DFT results

| Formula | Symmetry | Method | net magnetic moment μ [μ_B/atom] |
|---|---|---|---|
| tetragonal AlInSi₂Te₆ | I4/mcm, #140 | r2SCAN+rVV10 | 0.00 |
| monoclinic In₂HgTe₂ | P2₁/m, #11 | r2SCAN+rVV10 | 0.00 |